First-principles data

The Sn–Zn complex (Sn_In–Zn_In) in c-indium oxide (charge +1, spin 1/2, on the In site with 6 O at a mean 2.19 Å and the In site with 6 O at a mean 2.19 Å, about C1 symmetry, nucleus: In with 6 O at 2.15 to 2.19 Å, 2.17 Å from the atom with the most spin) was studied in r2SCAN on HSE06 geometries (remark: a lower, rearranged state exists), where its indium-115 quadrupole coupling constant eQV_zz/h equals -95.5 MHz and its N↑ − N↓ in the atom's Voronoi cell equals -0.009 electrons.
Within DD-r2SCAN + one-dimensional multiphonon theory with HSE06 coupling, an Al monovacancy (V_Al) in aluminum arsenide (net magnetization 3 μB (q = 0), 2 μB (q = -1)) (remark: the spin is unsure; from an extrapolated curve; other routes probably dominate; such values missed their lab check badly, and real capture can be far faster) is found to have a hole trapping cross-section at room temperature, direct multiphonon mechanism, trap charge -1 before capture of 1.4e-18 cm².
Within DD-PBE0 on HSE06 geometries, the La–N complex (La_Zr–N_O) in ordered Hf₀.₅Zr₀.₅O₂ [Pc] (polar orthorhombic phase, Hf and Zr in alternate (001) planes, charge +1, spin 1/2, on the O site with 2 Hf and 2 Zr at a mean 2.19 Å, about C1 symmetry, nucleus: O with 1 N at 1.35 Å, 1 Zr at 2.25 Å and 2 Hf at 2.33 to 2.45 Å, 1.35 Å from the atom with the most spin) is found to have a ¹⁷O Fermi contact term of -22.4 MHz, a ¹⁷O dipolar hyperfine coupling T (A∥ = a_iso + 2T) of -39.7 MHz, a ¹⁷O nuclear quadrupole coupling e²Qq/h of -11.1 MHz and a N↑ − N↓ in the atom's Voronoi cell of 0.223 electrons.
Within r2SCAN, an O atom (bonded to 3 In; to 2 In and 1 Ga without the defect; 1.71 Å from the defect) at an O vacancy (charge +2; the missing O was bonded to 3 In and 1 Zn; nearest metals In at 2.3 Å, In at 2.3 Å, Zn at 2.5 Å, In at 2.5 Å and Ga at 3.4 Å) in amorphous multicomponent oxide with In, Ga and Zn cations in a mole ratio of 3:2:1 (remark: not checked against measurements; a learned potential made the glass; includes a lasting rearrangement of the glass; without the cell's charged background, about 0.2 eV higher per unit of positive charge; with the core hole its sign may differ) is found to have an O 1s binding energy shift without final-state effects, relative to the O average in the defect-free film of 0.01 eV and an initial-state chemical shift of the O 1s XPS binding energy from the same atom's defect-free value of 0.28 eV.
The ligand transfer F* + Zn(CH3)2 → CH3* + ZnF(CH3), which hands CH3 to a top Al atom (originally bonded to 5 F) on α-AlF₃(01-12) (CN = 5 site) (simulation cell with a 1.92 nm² cross-section parallel to the surface) was studied in rev-vdW-DF2//r2SCAN+rVV10 (remark: not checked against measurements), where its ΔE_ads before reaction (negative if bound) equals -0.86 eV, its energy of the separated products relative to the separated reactants equals 1.59 eV, its E(adsorbed products) − E(separated reactants) equals -0.16 eV and its desorption energy (E_des) of the gas-phase product equals 1.75 eV.
a MgO/ZnO superlattice (rock salt, (111) orientation) (layers 2 and 2 cation planes thick, unstressed R-3m cell, pseudo-cubic axes ordered a ≤ b ≤ c) was studied in PBEsol on r2SCAN+rVV10 geometries (remark: not checked against measurements), where its mean O Born charge Z* parallel to a equals -2.16 e, its mean oxygen dynamical effective charge along the b axis equals -2.16 e and its Born effective charge along c averaged over all O ions equals -2.16 e.
Within HSE06 on r2SCAN geometries, an O atom (bonded to 3 In and 1 Zn; 3.31 Å from the defect) at an O vacancy holding one H (charge -1; as H on metal; the missing O was bonded to 1 In and 2 Zn; nearest metals Zn at 1.2 Å, In at 1.8 Å, Zn at 2.0 Å, Zn at 3.2 Å and Zn at 3.3 Å) in amorphous In-Ga-Zn oxide (In:Ga:Zn = 2:1:3) (remark: such values missed their lab check; a learned potential made the glass; it may ionize in a larger cell; metals trap two of the electrons, and in HSE06 such forms are almost never as stable as charge +1) is found to have an electric quadrupole coupling constant C_Q of the O-17 nucleus of -3.77 MHz.
Within r2SCAN on HSE06 geometries, the Sn–Sn complex (Sn_Hf–Sn_Hf) in monoclinic hafnium oxide [P2₁/c] (charge +1, spin 1/2, about C1 symmetry, nucleus: Hf with 7 O at 2.03 to 2.21 Å, 2.18 Å from the atom with the most spin) is found to have a N↑ − N↓ in the atom's Voronoi cell of -0.012 electrons.